DFT results

GGA-PBE gives Nb3Sb (space group P42/mmc) (at a (001) biaxial strain of -2.4%) a density of states within about 0.4 eV of the Fermi level of 0.544 states/eV per atom.
GGA-PBEsol gives C_{N} (next to 2 Hf and 4 Ti) in ordered Hf0.5Ti0.5N (space group P4/mmm) (1 of 16 replaced) a density of states within about 0.4 eV of the Fermi level of 0.379 states/eV per atom.
GGA-PBE gives V_{W}^0 (8-fold site) in W5Ge3 (space group P63/mcm) (32 atoms/cell) a density of states within about 0.4 eV of the Fermi level of 0.640 states/eV per atom.
DFT-LDA gives V_{Mo}^0 (site 2 of 2) in NbWMo2S8 (space group P3m1) (36 atoms/cell) a density of states within about 0.4 eV of the Fermi level of 0.432 states/eV per atom.
PBE+D3(BJ) predicts that ordered Ta0.75Nb0.25S2 (space group Pmm2) (remark: doubtful) has a density of states within about 0.4 eV of the Fermi level of 0.623 states/eV per atom.
DFT-LDA predicts that a neutral Zr-on-Ti antisite in ZrTi2N3 (space group P-3m1) (24-atom cell) has a density of states within about 0.4 eV of the Fermi level of 0.376 states/eV per atom.
rev-vdW-DF2 gives a neutral Se vacancy in ThGeSe (space group I4/mmm) (30-atom cell) (remark: doubtful) a density of states within about 0.4 eV of the Fermi level of 0.295 states/eV per atom.
LDA (VWN) predicts that In_{Ge} (next to 2 Ge and 8 Mo) in Mo5Ge3 (space group I4/mcm) (16.7% In doping) has a density of states within about 0.4 eV of the Fermi level of 0.633 states/eV per atom.
GGA-PBEsol predicts that Hf_{Sc} in NaMg4Sc (space group F-43m) (1 of 4 replaced) has a density of states within about 0.4 eV of the Fermi level of 0.801 states/eV per atom.
GGA-PBEsol gives N_{C}^0 in TaNbCN (space group P3m1) (36 atoms/cell) a density of states within about 0.4 eV of the Fermi level of 0.476 states/eV per atom.
r2SCAN meta-GGA predicts that cubic perovskite SrNbO3 (space group Pm-3m) has a density of states within about 0.4 eV of the Fermi level of 0.250 states/eV per atom.
PW91 predicts that MoSiC2 (space group P63mc) has a density of states within about 0.4 eV of the Fermi level of 0.463 states/eV per atom.
GGA-PBEsol predicts that H_{i}^0 in tungsten hemiboride (space group I4/mcm) (24 atoms/cell) has a density of states within about 0.4 eV of the Fermi level of 0.518 states/eV per atom.
revPBE predicts that V_{Mo}^0 in HfMoN2 (space group P-6m2) (36 atoms/cell) has a density of states within about 0.4 eV of the Fermi level of 0.463 states/eV per atom.
vdW-DF-C09 predicts that As_{Bi} in tetragonal Bi2Pd (biaxial ε_∥ = -1.2% on (001), doping level 1/18) has a density of states within about 0.4 eV of the Fermi level of 0.385 states/eV per atom.
GGA-PBEsol predicts that PdPtGeSi (space group Pmn21) has a density of states within about 0.4 eV of the Fermi level of 0.270 states/eV per atom and an energy of mixing from Pd2GeSi and Pt2GeSi in the Pmn21 structure of -17.15 meV/atom.